First-principles data

A Ge-for-Al substitution (Ge$_{\mathrm{Al}}$) in AlGaO$_{3}$ (R3c) (1/8 substitution) was studied in DFT (PBEsol), where its energy of substitution equals 5.92 eV.
Within PET-OMAD-S+D3(BJ) (machine-learned potential), a P-for-S substitution (P$_{\mathrm{S}}$) in WS$_{2}$ (P6$_{3}$/mmc) (1/16 substitution) is found to have an energy of substitution of 1.54 eV.
As substituting for N in Ti2CN (I41/amd) (1 in 8) was studied in DFT (PBE), where its near-Fermi-level density of states (DOS, window half-width ≈ 0.4 eV) equals 0.327 states/eV per atom.
A sheet of Sn2ZnO3 (P21/m) (2 layers) was studied in r2SCAN+D3(BJ), where its electron affinity χ equals 3.19 eV.